First-principles data

[revTPSS] InSnBi in Pnma (remark: doubtful: it includes the strain energy of another functional's geometry): E_form = 0.00 eV per atom
[RPA@r2SCAN] cubic perovskite PbHfO3: E_form = -2.73 eV per atom
[WC] VMnIrNi in Pmmm (remark: doubtful): E_form = -0.32 eV per atom
[MACE-MPA-0 (machine-learned potential)] KLiIrCl6 in P312: E_form = -1.23 eV per atom
[GAM] Cu3ScAl2Se6 in C2 (remark: doubtful: it includes the strain energy of another functional's geometry): E_form = -0.32 eV per atom
[r²SCAN] Al6NP3As2 in Pm: E_form = -0.70 eV per atom
[r²SCAN] ScWO4 in Cmmm: E_form = -2.85 eV per atom
[PET-MAD-S 1.6 (machine-learned potential)] AuIn2BiSe2 in I-4m2: E_form = -0.22 eV per atom